α-cristobalite SiO2(101) with 4.9 Q³ silanols/nm², Cl atom (bonded to Sn; accepting an H bond from O; one of 2 alike) of intact adsorbed SnCl2, at a coverage of 0.61/nm² / PBEsol ΔSCF on r2SCAN+rVV10 geometries (remark: its lab check passed, but had no case like this) / Cl 2p3/2 binding energy (referenced to the vacuum level of the adsorbate-free surface, calibrated to one measured line) 204.40 eV
GaAs(110) (clean surface), Cl atom (bonded to Ti, and to Ga of the surface; one of 2 alike) of intact adsorbed TiCl4, at a coverage of 0.74/nm² / r2SCAN ΔSCF on r2SCAN+rVV10 geometries (remark: its lab check passed, but had no case like this) / Cl 2p3/2 binding energy (referenced to the vacuum level of the adsorbate-free surface, calibrated to one measured line) 203.75 eV
non-crystalline HfO2 carrying 6.7 fluorine atoms per nm² of surface, Cl atom (bonded to Si; one of 3 alike) of intact adsorbed SiCl4, at a coverage of 0.84/nm² / PBEsol ΔSCF on r2SCAN+rVV10 geometries (remark: its lab check passed, but had no case like this; one small patch, and a learned potential made the glass; the surface is metastable, as it has a lower form; at best metastable, as a reacted form is lower) / Cl 2p3/2 binding energy (referenced to the vacuum level of the adsorbate-free surface, calibrated to one measured line) 206.55 eV
GaN(10-10) (clean surface), Cl atom (in Cl4Si2; bonded to Si; one of 2 alike) of reacted Si2Cl6 (split into Cl4Si2 (on Ga and N) and 2 × Cl (on Ga)), at a coverage of 1.01/nm² / r2SCAN ΔSCF on r2SCAN+rVV10 geometries (remark: its lab check passed, but had no case like this; other products may be lower) / Cl 2p3/2 binding energy (referenced to the vacuum level of the adsorbate-free surface, calibrated to one measured line) 205.02 eV